Calculated properties

NbCoTe2 (niobium cobalt telluride) (P3m1, trigonal), 2D sheet, 1L by LAK (remark: doubtful) → electron affinity 4.37 eV
Hf3TiS3Se5, sheet by vdW-DF-cx → electron affinity 5.48 eV
Lu2ZrO5 (Cmcm), (001) surface, 10.7 Å film by r2SCAN+D3(BJ) → electron affinity 1.11 eV
ordered LiNbSe1.5S0.5 (P3m1, trigonal), (11-20) slab, 6.9-Å-thick slab by r2SCAN+D3(BJ)-ATM → electron affinity 4.09 eV
In3PAs2 (Imm2), (100) surface, 4.3 Å film by GGA-PBEsol → electron affinity 3.62 eV
ordered Sn0.2Ge0.8S0.4Te0.6 (R3m, rhombohedral), (11-20) slab, 6.1-Å-thick slab by HSE → electron affinity 4.10 eV
Nb2Te3 (niobium telluride) (P21/m, monoclinic), (110) slab, 9.5-Å-thick slab by HISS → electron affinity 3.47 eV
Sr2SnO4 (strontium tin oxide) (Cmce, orthorhombic), (110) slab, 13.0-Å-thick slab by r²SCAN → electron affinity 2.54 eV
Ag2CdP2S6, neutral P-on-Ag antisite in a sheet, 33-atom cell by HISS (remark: doubtful) → electron affinity 3.72 eV
ZnWO4 (zinc tungsten oxide) (P21/c, monoclinic), (010) slab, 9.3-Å-thick slab by r2SCAN+SOC → electron affinity 4.54 eV
perovskite NaCoF3, (100) slab, 8.4-Å-thick slab by HSE (remark: not the ground state) → electron affinity 2.30 eV
HfZrTi2Se8, sheet by r²SCAN → electron affinity 5.40 eV
CdSnS2 (cadmium tin sulfide) (P63mc, hexagonal), (11-20) slab, 4.0-Å-thick slab by GGA-PBEsol → electron affinity 3.32 eV
HfTiS2Se2 (C2/m), sheet, 1 layer by SCAN+rVV10 → electron affinity 5.48 eV
MgCd5Te6 (magnesium cadmium telluride) (Cm, monoclinic), (010) slab, 13.7-Å-thick slab by BLYP → electron affinity 3.63 eV
KBrF6 (R-3m), (11-20) surface, 7.7 Å film by HSE → electron affinity 3.64 eV
Pb2HgO2Cl2 (C2/m), (110) surface, 3.7 Å film by GGA-PBEsol → electron affinity 2.53 eV
NaP (sodium phosphide), (001)-oriented slab, approx. thickness 10 Å, K instead of the outermost Na by r²SCAN → electron affinity 0.62 eV
HgSnSe (mercury tin selenide) (P3m1, trigonal), (11-20) slab, 10.3-Å-thick slab by HSE → electron affinity 3.50 eV
BaCu2HfSe4 (barium copper hafnium selenide) (I222, orthorhombic), (001) slab, 12.7-Å-thick slab by r²SCAN → electron affinity 3.40 eV
CdCl2-type CdBr2 (R-3m, rhombohedral), 2D sheet, 2L by PBEsol+D3 → electron affinity 4.28 eV
ScNbO4 (scandium niobium oxide) (C2/c, monoclinic), (010) slab, 5.2-Å-thick slab by HISS (remark: doubtful: the cells may differ in a second way, such as a distortion that only some of them made, so their differences needn't come from the stated change) → electron affinity 2.21 eV
Ca2SF2 (P-3m1, trigonal), (10-11) slab, 9.0-Å-thick slab by r2SCAN+D3(BJ) → electron affinity 0.91 eV
BeHgS2 (beryllium mercury sulfide) (R3m, rhombohedral), (11-20) slab, 7.5-Å-thick slab by GGA-PBEsol → electron affinity 4.26 eV